{"compound": "β-Ga2O3 (C2/m) with P on 8.33% of the Ga sites (3.2×10²¹ cm⁻³)", "system": "periodic array of neutral dopants, site beside 4 O, at the undoped r2SCAN lattice, site symmetry m, no spin-orbit coupling", "method": "HSE06 on r2SCAN geometries", "remark": "not checked against measurements; another form is close in energy, and other methods may prefer it", "calculated band centre of the P p gap band above the VBM [eV]": 2.14, "calculated onset of the P p impurity band in the band gap, measured from the valence band top [eV]": 1.81, "calculated maximum energy of the P p level in the gap above the VBM [eV]": 2.27, "electron filling of the phosphorus p level in the bandgap [%]": 100, "P share of the in-gap P p level [%]": 33}